Simulation summary

We ran r2SCAN on HSE06 geometries on a H–F defect pair (H_{i}–F_{O}) in cubic yttrium(III) oxide (charge -1, spin 1/2, about C1 symmetry, nucleus: Y with 6 O at 2.25 to 2.38 Å, 3.75 Å from the atom with the most spin) (remark: hardly checked against measurements for such a metal; the orbital term is left out, and may be large; the isotropic part lacks core polarization) and found that its isotropic HFCC of ⁸⁹Y is -17.9 MHz and its ⁸⁹Y uniaxial hyperfine constant (A∥ − a_iso)/2 is -2.83 MHz.